Within rVV10, HfNbTe6Ti in Cm is found to have a B_0 of 30 GPa.

ordered Hf0.75Ti0.25O2 in Immm was studied in r2SCAN, where its B_0 equals 227 GPa.

Ta6Mo2W3Co in Immm was studied in PET-OMat-S (machine-learned potential), where its B_0 equals 226 GPa.

Mn7Zr6 in R-3m was studied in r2SCAN, where its B_0 equals 168 GPa.

Within GFN1-xTB (tight binding), CGe7 in P-43m is found to have a B_0 of 84 GPa.

Within PBEsol, Au5Lu2Y in Amm2 is found to have a B_0 of 110 GPa.

HfMgZn2 in Fm-3m was studied in PET-OMat-S (machine-learned potential), where its B_0 equals 82 GPa.

Within r2SCAN, B3Nb2Zr2 in C2/m is found to have a B_0 of 164 GPa.

Within PET-MAD-S 1.6 (machine-learned potential), BaCa2Sn2Sr in Pmn21 is found to have a B_0 of 30 GPa.

Mg4AlGa3S10 in Cm was studied in MACE-MPA-0+D3(BJ) (machine-learned potential), where its B_0 equals 50 GPa.

Al2Nb2TaW3 in C2 was studied in PET-OMAD-S (machine-learned potential), where its B_0 equals 196 GPa.

Within PBEsol, Au3Pd4Sn2 in C2/m is found to have a B_0 of 164 GPa.

Al2GaNi4Y in R-3m was studied in PBEsol, where its B_0 equals 128 GPa.

Co11Cu3 in P-6m2 was studied in MACE-MPA-0 (machine-learned potential), where its B_0 equals 178 GPa.

Nb2NiSi2 in C2/m was studied in HSE06, where its B_0 equals 220 GPa.

Ti2Pt in I4/mmm was studied in PET-MAD-S 1.6 (machine-learned potential), where its B_0 equals 144 GPa.